According to DFT-r2SCAN, LiScGe2O6 (Pmc2_1, orthorhombic) has a crystallographic density Dx of 5.25 g/cm^3 and an atomization energy per atom of 5.42 eV per atom. According to r2SCAN+rVV10, Gd3NCl6 (C2/m, monoclinic) (remark: the magnetic order is undecided) has a maximum magnetic moment on an individual atom of 6.87 μ_B, a μ_0M_s of 0.34 T and a FM stabilisation energy against the most favourable competing order of -1 meV per magnetic atom. At the r2SCAN+rVV10 level, SrEuS2 (R-3m, rhombohedral) shows a V/N of 26.1 Å³ per atom. At the DFT-PBE level, Ag2Sr9As2S7 (R-3m, rhombohedral) shows a formation energy per atom of -1.74 eV per atom.